When AgLiHgSiTe₄ [No. 82] is calculated with PBEsol+D3(BJ), the effective mass of electrons is 0.10 m_0.
We ran GGA-PBEsol on scandium(III) telluride [No. 167] and found that its elastic stiffness coefficient c33 is 85.98 GPa, its elastic stiffness coefficient c44 is 32.88 GPa, its Voigt-Reuss-Hill Poisson ratio ν_VRH is 0.295, its longitudinal wave speed cL in a polycrystal is 3.960 km/s, its polycrystalline transverse sound velocity is 2.135 km/s and its elastic Debye temperature θD is 230.6 K.
We ran HSE on In2SSe2 [Cm] and found that its theoretical VBM–CBM gap is 1.8 eV.
We ran GGA-PBEsol on V2NSb [P63/mmc] (on the lattice of V2NAs) and found that its electrical resistivity at 300 K is 51 μΩ cm.
We ran GGA-PBEsol on ZrMo₃CN [No. 44] and found that its E_f is -0.5 eV per atom.
When TeSe2 [C2/m] (-4.5% biaxial strain in the (100) plane) is calculated with rev-vdW-DF2 (remark: doubtful: the result may have an error that comes from the set-up or the analysis), the relative change in the (100) interplanar spacing is 2.771 %.
When Zr2TaVN4 [P3m1] is calculated with r²SCAN, the electrical resistivity at 300 K is 98 μΩ cm.
We ran HSE06+D3(BJ) on Sc₂AsPSe₈ [No. 1] and found that its theoretical minimum direct band gap is 0.955 eV.
When the calcium zirconium selenide Ca₆ZrSe₈ [No. 225] (-1.2% equibiaxial strain in (111)) is calculated with GGA-PBEsol, the frequency of the lowest Γ-point optical mode (negative values denote imaginary frequencies) is 71.41 cm-1, the one-third of the trace of the high-frequency dielectric tensor is 6.298 and the zero-frequency electronic refractive index (directional average) is 2.510.
When Be₄S₃O [No. 215] is calculated with r²SCAN, the εs is 8.
We ran GGA-PBEsol on marshite (copper iodide) (remark: doubtful) and found that its one-third of the trace of the high-frequency dielectric tensor is 6.701 and its zero-frequency electronic refractive index (directional average) is 2.589. Experiment gives CuI (F-43m) an electronic permittivity of 5.5 (optical dielectric constant) and a refractive index of 2.385 (marshite, at 535 nm, natural crystal, Tl line).
We ran HSE on delafossite silver gallium oxide [No. 166] (+2% [112̄0] uniaxial strain) and found that its frequency of the lowest Γ-point optical mode (negative values denote imaginary frequencies) is 81.87 cm-1.
We ran r2SCAN-L on Li₂Ge₄Sb₅As [No. 8] and found that its theoretical VBM–CBM gap is 0.0 eV.
We ran HSE on W₃CrSi₂C₆ [No. 156] and found that its DOS within ~0.4 eV of EF is 0.277 states/eV per atom, its spin polarisation near the Fermi level is 24.55 % and its largest atomic spin magnetic moment is 2.356 μ_B.
When the indium silicide InSi₂ [No. 166] is calculated with LDA+SOC, the DOS within ~0.2 eV of EF is 0.265 states/eV per atom and the avg. Fermi velocity vF is 11.98 10⁵ m/s.
We ran GW (G0W0 from r2SCAN) on H₂AlCl₅ [No. 1] and found that its theoretical minimum direct band gap is 8.910 eV.